DFT results

1. barium holmium bismuth oxide Ba$_2$HoBiO$_6$ in R$\bar{3}$, rhombohedral: hybrid DFT (HSE06) (remark: 4f levels left out) computed band gap 3.72 eV
2. nickel bismuth sulfide Ni$_{26}$Bi$_{15}$S$_{16}$ in Pm, monoclinic: DFT (r2SCAN) computed band gap 0.00 eV
3. ordered Rb$_{0.5}$K$_{0.5}$Si in P23, cubic: hybrid DFT (HSE06) computed band gap 1.76 eV
4. defect chalcopyrite Ga$_2$ZnS$_4$ in I$\bar{4}$, tetragonal: DD-r2SCANH with spin-orbit coupling computed band gap 4.07 eV
5. ordered K$_{0.5}$Na$_{1.5}$Pd$_5$P$_{10}$ in P$\bar{1}$, triclinic: hybrid DFT (HSE06) computed band gap 1.18 eV
6. Cd4(OH)S3Br in P21/m: HSE06+D3 computed band gap 2.39 eV
7. cesium strontium dysprosium selenide CsSrDySe$_3$ in P2$_1$/c, monoclinic: hybrid DFT (HSE06) (remark: 4f levels left out) computed band gap 2.98 eV
8. tantalum tin nitride Ta$_8$Sn$_3$N$_4$ in P$\bar{3}$, trigonal: DFT (r2SCAN) computed band gap 0.00 eV
9. aluminum vanadium oxide Al$_2$V$_4$O$_{13}$ in C2/m, monoclinic: DFT (r2SCAN) computed band gap 1.06 eV
10. Ga$_2$InO$_4$F in R3m, rhombohedral: r2SCAN+rVV10 computed band gap 0.53 eV
11. CaTb6PtI12 in R-3: hybrid DFT (HSE06) (remark: 4f levels left out) computed band gap 1.15 eV
12. LaSCl in P21/c: hybrid DFT (HSE06) computed band gap 3.90 eV
13. CaZnMoO5 in C2/m: DFT (r2SCAN) computed band gap 2.94 eV
14. HfCa$_2$BaRb$_2$O$_6$ in C2/m, monoclinic: HSEsol computed band gap 4.38 eV
15. ZnGeWO$_6$ in P312, trigonal: DD-r2SCANH with spin-orbit coupling computed band gap 4.39 eV
16. GaBa$_2$SbO$_6$ in Fm$\bar{3}$m, cubic: DD-r2SCANH with spin-orbit coupling computed band gap 3.01 eV
17. calcium tin osmium oxide Ca$_{15}$Sn$_{16}$OsO$_{48}$ in R3, rhombohedral: B3LYP computed band gap 1.93 eV
18. AgPH$_2$ in P3$_1$21, trigonal: hybrid DFT (HSE06) computed band gap 3.51 eV
19. Sr$_4$GeTe$_2$ in I$\bar{4}$2d, tetragonal: DD-RSH-CAM with spin-orbit coupling computed band gap 1.55 eV
20. Ge$_3$Ir$_2$Te$_3$ in R$\bar{3}$, rhombohedral: hybrid DFT (HSE06) computed band gap 0.89 eV
21. V$_2$Cr$_2$Tl$_3$RbCl$_{10}$F$_2$ in P1, triclinic: DFT (r2SCAN) computed band gap 0.99 eV
22. Sn$_{14}$Ti$_4$RhBiO$_{40}$ in P1, triclinic: r2SCANh computed band gap 1.62 eV
23. aluminum vanadium oxide AlV$_3$O$_9$ in C2/c, monoclinic: hybrid DFT (HSE06) computed band gap 3.90 eV
24. Na$_2$B$_5$C$_2$N$_3$ in C2, monoclinic: hybrid DFT (HSE06) computed band gap 1.90 eV
25. Sc$_3$AsSe$_3$ in Pm$\bar{3}$m, cubic: hybrid DFT (HSE06) computed band gap 0.21 eV
26. SnAl$_2$Au$_2$NiHf$_3$ in Imm2, orthorhombic: DFT (PBEsol) computed band gap 0.42 eV
27. HfTe$_8$Cl$_6$ in P$\bar{1}$, triclinic: hybrid DFT (HSE06) computed band gap 1.38 eV
28. Ge$_2$SiN$_4$ in Fd$\bar{3}$m, cubic: hybrid DFT (HSE06) computed band gap 3.00 eV
29. ordered Mg$_{0.5}$Zn$_{1.5}$NbIr in I$\bar{4}$2d, tetragonal: DFT (r2SCAN) computed band gap 0.56 eV
30. cadmium telluride CdTe: r2SCANh computed band gap 1.65 eV [observed: band gap 1.56 eV (bulk)]
31. potassium bismuth telluride KBiTe$_2$ in Fd$\bar{3}$m, cubic: HSE06 with spin-orbit coupling computed band gap 0.90 eV
32. barium aluminum oxide Ba$_{12}$Al$_{14}$O$_{33}$ in P1, triclinic: hybrid DFT (HSE06) computed band gap 4.17 eV